DFT results

Task: estimate the r2SCAN meta-GGA result for the Sc-Ta-Mo compound ScTaMo4 in F-43m, cubic.
Answer: near-Fermi-level density of states (DOS, window half-width ≈ 0.4 eV) 0.505 states/eV per atom

Task: estimate the PET-MAD-S 1.6 (machine-learned potential) result for the titanium niobium carbide TiNbC2 in R-3m, rhombohedral.
Answer: atomic volume 11 Å³ per atom

Q: What does r2SCAN meta-GGA give for a (010)-oriented surface of Ta-W-Mo compound Ta2WMo2 in Fmmm, orthorhombic (thickness t = 4.6 Å) (remark: doubtful: it includes the strain energy of another functional's geometry)?
A: The surface energy σ is 2.9 J m-2.

Q: What does r2SCAN+D3(BJ) give for an As_i^0 center in Ga2Al2P3As in Pm, monoclinic (32-atom supercell, referenced to the pure elements) (remark: doubtful: it includes the strain energy of another functional's geometry)?
A: The defect formation enthalpy ΔH_f is 4.3 eV.

Task: estimate the PET-OMAD-S (machine-learned potential) result for SnS2 (tin(IV) sulfide) in Fdd2, orthorhombic (remark: doubtful: it relaxed to a cell whose proportions differ from the given one's by over 8%).
Answer: atomic volume 27 Å³ per atom

Q: What does DFT-LDA give for an ultrathin sheet of BiSbSeTe2 in R3m, rhombohedral (3L) (remark: doubtful)?
A: The CBM depth below vacuum is 4.8 eV.

Q: What does DFT (PBEsol) give for a V_Si^0 center (site 1 of 2) in GeSi3O8 in P2/m, monoclinic (simulation box of 48 atoms)?
A: The average outward displacement of the defect's nearest neighbors is 0.126 Å and the maximum host-atom displacement is 0.185 Å.

Task: estimate the PET-MAD-S 1.6 (machine-learned potential) result for the zirconium titanium silicide ZrTiSi2 in Pmn21, orthorhombic.
Answer: lowest optical-branch frequency at the BZ center (negative for an imaginary mode) 154.1 cm^-1

Task: estimate the r2SCAN meta-GGA result for CaHgP in P-62m.
Answer: calculated bandgap 0.0 eV

Q: What does SevenNet-l3i5 (machine-learned potential) give for FePd in R-3m?
A: The C44 is 39.58 GPa.

Task: estimate the DFT (PBE) result for the (11-20) surface of delafossite CuInO2 in R-3m (5.0 Å film).
Answer: CBM depth below vacuum 4.4 eV

Task: estimate the MACE-MPA-0 (machine-learned potential) result for a V_Ir^0 center (site 2 of 2) in IrO2 (iridium dioxide) in Cmmm, orthorhombic ((110) biaxial strain ε = +1%, 24-atom cell, O-rich limit).
Answer: defect formation enthalpy ΔH_f -0.1 eV